Calculated properties

According to r2SCAN+rVV10, ScBi2AsSe4Te2 (space group Cm) (remark: doubtful: it includes the strain energy of another functional's geometry) has an energy of mixing from ScAs3Se4Te2 and ScBi3Se4Te2 in the Cm structure of 30.52 meV/atom.